DFT results

[r²SCAN] Li3Ca3As2N (space group P31m, no. 157): magnetization M = 0.0 Bohr magnetons per atom
[r²SCAN] RbPN2 (space group Cmce, no. 64): magnetization M = 0.0 Bohr magnetons per atom
[r²SCAN] LiSbF6 (space group R-3): magnetization M = 0.0 Bohr magnetons per atom
[r2SCAN+rVV10] Mo2Se3S (space group P-6m2, no. 187): magnetization M = 0.0 Bohr magnetons per atom
[r²SCAN] FeSbO4 (space group Cmmm): magnetization M = 0.0 Bohr magnetons per atom
[r2SCAN+rVV10] LiI3·2H2O (space group P1): magnetization M = 0.0 Bohr magnetons per atom
[r²SCAN] LaBiAl2O6 (space group R3, no. 146): magnetization M = 0.0 Bohr magnetons per atom
[r²SCAN] ScOCl (space group P4/nmm): magnetization M = 0.0 Bohr magnetons per atom
[r²SCAN] CuMg3O4 (space group Pm-3m, no. 221): magnetization M = 0.0 Bohr magnetons per atom
[optB86b-vdW] PbTaS2 (space group P-6m2, no. 187): magnetization M = 0.0 Bohr magnetons per atom
[r²SCAN] Ru3Rh3Ge8 (space group I-4, no. 82): magnetization M = 0.0 Bohr magnetons per atom
[HSE06+D3] ThZn2C2 (space group P-3m1, no. 164): magnetization M = 0.0 Bohr magnetons per atom
[r²SCAN] Yb2PbH2 (space group I4/mmm, no. 139) (remark: the magnetic order is undecided): magnetization M = 0.1 Bohr magnetons per atom
[GGA-PBEsol] Ba2GaSi3 (space group P-6m2, no. 187): magnetization M = 0.0 Bohr magnetons per atom
[HSE06] hexagonal LiZnSb (space group P63mc, no. 186): magnetization M = 0.0 Bohr magnetons per atom
[r²SCAN] Pb2Bi2HgSe5 (space group R-3m, no. 166): magnetization M = 0.0 Bohr magnetons per atom
[r²SCAN] ThRh2B2C (space group I4/mmm, no. 139): magnetization M = 0.0 Bohr magnetons per atom
[r²SCAN] BaFe2Al9 (space group P6/mmm): magnetization M = 0.0 Bohr magnetons per atom
[r²SCAN] SnWO4 (space group I41/a, no. 88): magnetization M = 0.0 Bohr magnetons per atom
[HSE06] TlAgHgI4 (space group I-4, no. 82): magnetization M = 0.0 Bohr magnetons per atom
[GGA-PBE] YCoNi2B2 (space group Cmmm, no. 65): magnetization M = 0.0 Bohr magnetons per atom
[r²SCAN] Li2NiAl (space group F-43m, no. 216): magnetization M = 0.0 Bohr magnetons per atom
[r2SCAN+D4] IO2F (space group P212121, no. 19): magnetization M = 0.0 Bohr magnetons per atom
[GGA-PBEsol] TlInTe (space group P-3m1): magnetization M = 0.0 Bohr magnetons per atom